DFT results

[HSE06 ΔSCF on r2SCAN+rVV10 geometries] bare α-Al₂O₃ (0001) substrate, B atom (bonded to 3 C, and to O of the surface) of intact adsorbed BMe3, areal coverage of 0.73 per square nanometer (remark: its lab check passed, but had no case like this): B 1s core-level binding energy (CLBE, from the surface's pre-adsorption vacuum level, aligned to one measured peak) = 194.98 eV
[r2SCAN] amorphous 1:2:1 indium-gallium-zinc oxide, In atom (bonded to 5 O; 3.35 Å from the defect) at interstitial H (charge -1; as H on metal; nearest metals Zn at 1.7 Å, Ga at 1.9 Å, Zn at 2.4 Å, Ga at 2.5 Å and In at 3.4 Å) (remark: such values missed their lab check, which had only other elements; a learned potential made the glass; usually not the lowest form at this charge): quadrupole coupling constant C_Q of ¹¹⁵In = 213 MHz, asymmetry parameter of the nuclear quadrupole interaction = 0.46
[r2SCAN] AlAs (F-43m) with a substitutional germanium concentration of 1.4×10²¹ cm⁻³ (6.25% of the arsenic sublattice), periodic neutral impurities, r2SCAN lattice of the undoped host, spin-orbit coupling neglected (remark: not checked against measurements): number of delocalised holes introduced per dopant = 1
[PBEsol] α-cristobalite SiO2(101) with 4.9 single silanols per nm², band of the antisymmetric deformation of CH3 bonded to C (2 modes per cell) at the reacting site after the step O-MoCl4* + BEt3 → O-MoEtCl3* + BEt2Cl (earlier: MoCl5 binds at O-H and loses Cl as HCl), 1.6 nm² cell (remark: such values missed their lab check in r2SCAN+rVV10; the product may have lower forms): harmonic band position averaged over modes with intensities as weights = 1397 cm^-1
[rev-vdW-DF2] interstitial B in the subsurface of Si-terminated NbSi₂(10-12), B areal density 1.0 nm⁻², energetically preferred site in the top 2.15 Å of the solid: largest atomic displacement in the host lattice = 0.51 Å, host-lattice strain energy = 0.91 eV
[RPBE on r2SCAN+rVV10 geometries] one Ta atom on free-standing monolayer h-BN with a single B vacancy, at 2% biaxial tension (remark: not checked against measurements; assumes that the spin changes freely; leaving the opening costs more): penetration barrier through the sheet from the landing site = 0.81 eV
[rev-vdW-DF2] cyclic CH₂CH₂CH₂CH₂CH₂CH₂CH₂CH₂ adsorbed on the Rh(100) surface (remark: this method missed its lab check on binding energies): harmonic-oscillator adsorption free energy at 10 Pa, 200 °C = 0.30 eV, harmonic-oscillator adsorption free energy at 10 Pa, 300 °C = 0.55 eV, harmonic-oscillator adsorption free energy at 10 Pa, 400 °C = 0.80 eV
[HSE06 on r2SCAN+rVV10 geometries] polar orthorhombic (Pca21) Hf₀.₅Zr₀.₅O₂ with N on 3.12% of the anion sites and compensating vacancies on 1.56% of the O sites, (111)-oriented film at 0% biaxial strain, single Hf₁₆Zr₁₆O₆₁N₂ special quasirandom structure, lowest unconstrained polarization-switching path found for 32 formula units: theoretical E_gap (at the transition state) = 4.89 eV
[PBEsol on HSE06 geometries] InGaZnO4 (P2/m), Al on Zn's site next to Li on Zn's site, Ga and Zn ordered in rows, charge +1, spin 1/2, about C1 symmetry, nucleus: O with 2 Ga at 1.85 to 2.12 Å and 2 Zn at 2.06 to 2.08 Å, 2.6 Å from the atom with the most spin: ¹⁷O Fermi contact term = -2.31 MHz, ¹⁷O anisotropic hfi parameter (A∥ − a)/2 = -15.3 MHz, ¹⁷O quadrupolar coupling constant C_Q = -2.99 MHz, N↑ − N↓ in the atom's Voronoi cell = 0.091 electrons
[HSE06] monoclinic HfO2 (P21/c), Sr on Hf's site, charge -1, spin 1/2, about C1 symmetry (remark: this charge is never the stable one): summed spin population Σρ(Hf) = -0.03 electrons, summed spin population Σρ(O) = 1.01 electrons, summed spin population Σρ(Sr) = 0.02 electrons
[transition-state theory with Eckart tunneling on ωB97M-V//ωB97X-D3(BJ)] gas-phase abstraction Nb((CH3)3CN)(N(CH3)2)3 + CH3 → Nb((CH3)3CN)(CH3NCH2)(N(CH3)2)2 + CH4 (remark: not checked against measurements): log10 k at 100 °C (high-pressure limit, k in cm³ molecule⁻¹ s⁻¹) = -17.2, log10 k at 200 °C (high-pressure limit, k in cm³ molecule⁻¹ s⁻¹) = -16.3, log10 k at 300 °C (high-pressure limit, k in cm³ molecule⁻¹ s⁻¹) = -15.7, log10 k at 400 °C (high-pressure limit, k in cm³ molecule⁻¹ s⁻¹) = -15.3
[BEEF-vdW on rev-vdW-DF2 geometries] clean RuAl(110), ordered monolayer of the thiol C6HF5S (R-SH → RS* + ½ H2, R = pentafluorophenyl), Γ = 3.99 molecules nm⁻², 2/cell (remark: not checked against measurements; r2SCAN+rVV10's magnetism here may be an artefact; a packing with broken molecules is lower, so the layer may not last): reaction energy per molecule relative to the uncoated surface and gas-phase molecules (negative = favorable) = -1.78 eV
[harmonic transition-state theory on optB88-vdW//rev-vdW-DF2] surface reaction Hf(CH₃O)(ads) + H(ads) → Hf(ads) + CH₃OH(ads) on Hf/N-terminated HfN(100) (remark: the same calculation in rev-vdW-DF2 missed its lab check on barriers; the saddle is only one stage's, and another may be higher; DFT didn't follow the whole path): log₁₀(k_1/s⁻¹), forward step, per site with θ = 1 for each adsorbed reactant, T = 200 °C = -15.8, log₁₀(k_1/s⁻¹), forward step, per site with θ = 1 for each adsorbed reactant, T = 300 °C = -10.8, log₁₀(k_1/s⁻¹), forward step, per site with θ = 1 for each adsorbed reactant, T = 400 °C = -7.3, log10 of the reverse rate constant in s⁻¹ at 300 °C, per site at unit coverages = 10.6
[PBEsol on HSE06 geometries] wurtzite aluminum nitride, Hf_Al-V_N associate, net charge 0, S = 1 spin state, roughly Cs-symmetric: summed spin population Σρ(Al) = 0.86 electrons, summed spin population Σρ(Hf) = 0.63 electrons, summed spin population Σρ(N) = 0.51 electrons
[HISS] Mo substituting for Al near the interface of amorphous Al₂O₃ on single-layer MoS₂, 2.9 Å from interface 1 in a-Al₂O₃, coordinated by 4 O (remark: one site in one model; one charge is only metastable; the glass itself may hold the carrier; the same calculation in HSE06 missed its lab check): CTL (+3/+2) referenced to the VBM of single-layer MoS₂ = -0.35 eV
[r2SCAN molecular dynamics] WS₂ (tungsten disulfide), recoiling S atom, 2H, atom with 3 W neighbours, 150-atom supercell, 0 K, lattice constants from r2SCAN+rVV10, PKA direction ≈3° from [0001], 47° from the direction to a bonded neighbour, path passing 0.2 Å from the S atom 3.1 Å along it, one MD run with a 35.7 eV PKA (remark: may be off, as a trajectory didn't conserve energy well): PKA kinetic energy at t = 442.26 fs = 4.06 eV, PKA kinetic energy at t = 664.46 fs = 1.32 eV, PKA kinetic energy at t = 996.8 fs = 0.20 eV, PKA kinetic energy at t = 1490.34 fs = 0.26 eV
[HSE06] h-BN (P63/mmc), N on B's site next to interstitial H, at the measured lattice, charge -2, spin 1/2, about C1 symmetry, nucleus: B with 4 N at 1.53 to 1.56 Å, 1.56 Å from the atom with the most spin (remark: in a test radical the isotropic part was over 25% off the all-electron value): A(¹¹B) principal value (smallest in magnitude) = -8.71 MHz, ¹¹B principal hyperfine component A_2 (intermediate in magnitude) = -14.2 MHz, boron-11 HFC principal value (largest in magnitude) = -15.2 MHz, core-polarization correction to the ¹¹B Fermi-contact hyperfine coupling = 1.67 MHz
[r2SCAN] C (carbon) (Fd-3m), Cr_C defect, total magnetization (μB): 2 for q = 0, 1 for q = -1 (remark: such energies were too low in their lab check): vertical optical emission energy, conduction band to defect, charge 0 before capture = 0.69 eV, vertical defect-to-conduction-band transition energy, initial charge -1 = 0.75 eV, vertical emission energy for recombination of a valence band hole with the defect in charge state -1 = 3.61 eV, vertical photoionisation energy for hole release from charge state 0 = 3.67 eV
[r2SCAN] interstitial O at the (011) twin boundary in MnP-type NiSi, most stable interstitial site that displaces no host atom, one solute atom per 0.66 nm² (remark: not checked against measurements): segregation energy from its most stable form, which pushes one Ni off its site into an interstice, in bulk NiSi (negative if bound) = -0.36 eV
[r2SCAN] Mo (molybdenum) (Im-3m), ordered alloy with Mg on 1 of 16 Mo sites, Mo₁₅Mg (Pm-3m), neutral cell, [100] uniaxial tension with lateral and shear stresses relaxed: true tensile stress at 13.6% strain = 26.8 GPa, true tensile stress at 15% strain = 26.4 GPa, true tensile stress at 17.5% strain = 24.8 GPa
[HISS] interstitial H atom in the vicinity of the a-Y₂O₃/a-SiO₂ interface, 3.7 Å from interface 1 in a-Y₂O₃, bonded to 1 O for q = +1 and to 3 Y for q = -1 (remark: one site in one model; shallow levels aren't counted; includes a wider rearrangement of the stack; its depth differs with its charge): equilibrium trap charge state with E_F at E_v of a-Y₂O₃ = 1 e, stable charge state at the CBM of amorphous Y₂O₃ = -1 e
[PBEsol] isolated Fe adatom at the A step of stepped Pd(111) (square microfacet) (remark: the same calculation in r2SCAN+rVV10 missed its lab check on barriers; the adatom is metastable, as it's lower once it enters or rearranges the surface): energy barrier for adatom hops across the upper terrace = 0.138 eV, energy barrier for hops parallel to the step, at its lower edge = 0.652 eV, step-descent barrier by hopping, from the upper step edge = 0.716 eV, step-edge (Ehrlich–Schwoebel) barrier for interlayer hopping, descent saddle minus terrace saddle = 0.685 eV, step-descent barrier by exchange, from the upper step edge = 0.115 eV, excess energy of the exchange-descent transition state over the terrace-diffusion transition state = 0.084 eV
[LAK on r2SCAN geometries] amorphous Ga-Zn oxide (Ga:Zn = 5:1), O atom (of a hydroxyl; neighbours Ga at 1.83 Å (which has 4 O), Ga at 1.92 Å (3 O); H at 1.054 Å; 1.05 Å from the defect) at interstitial H (charge -1; as a hydroxyl; nearest metals Ga at 2.3 Å, Ga at 2.4 Å, Ga at 2.6 Å, Ga at 2.7 Å and Zn at 3.1 Å) (remark: such values missed their lab check; a learned potential made the glass; metals trap two of the electrons): C_Q (e²qQ/h) of ¹⁷O = 5.76 MHz, asymmetry parameter of the nuclear quadrupole interaction = 0.53
[PBEsol] tetragonal (P42/nmc) ZrO2 with Al on 12.5% of the cation sites and compensating vacancies on 3.12% of the O sites, clamped to the polar phase's (001) plane at +2% biaxial strain, in its own lowest orientation, one quasi-random Zr28Al4O62 cell (remark: not checked against measurements; the tetragonal cell is distorted, and is tetragonal only on average): min(a_pc, b_pc, c_pc) = 5.001 Å, intermediate pseudo-cubic cell parameter = 5.120 Å, longest pseudocubic lattice parameter = 5.329 Å